compound  system  method  remark  result
reaction AlH3(N(CH3)3)* → AlH3* + N(CH3)3* on Rh(111) precovered with 1.3 hfac per nm²  1.57 nm² cell, hfac: hexafluoroacetylacetonate  RPBE//rev-vdW-DF2  it may split as it lands; only an estimate, as no saddle converged  energy barrier for the surface reaction from the adsorbed initial state 2.81 eV
HCOOH* → HCO* + OH* step on chd-precovered Ru(0001) (1.9 chd nm⁻²)  1.59 nm² cell, chd: 1,3-cyclohexadiene  rev-vdW-DF2  this method missed its lab check on clean surfaces' barriers  energy barrier for the surface reaction from the adsorbed initial state 0.24 eV
CH3OH* dissociation into CH2OH* + H* on the Ir(111) surface at an acac coverage of 1.9 nm⁻²  1.61 nm² cell, acac: acetylacetonate  r²SCAN+rVV10//rev-vdW-DF2  the same calculation in rev-vdW-DF2 missed its lab check on clean surfaces' barriers  energy barrier for the surface reaction from the adsorbed initial state 0.72 eV; activation barrier for the back reaction starting from separately adsorbed products 0.88 eV
reaction AlH(CH3)2* → AlH(CH3)* + CH3* on Al-terminated RuAl(100) precovered with 2.5 (EtCp) per nm²  1.61 nm² cell  r²SCAN+rVV10//rev-vdW-DF2  the same calculation in rev-vdW-DF2 missed its lab check on clean surfaces' barriers; the layer rearranges into a higher form than its reference, and a lower one may exist; the barrier may be too high, as the path starts above the reactants' lowest state; the search may have missed a lower arrangement of the layer; the barrier may be too low, as DFT didn't follow the whole path  energy barrier for the surface reaction from the adsorbed initial state 2.10 eV; activation barrier for the back reaction starting from separately adsorbed products 1.48 eV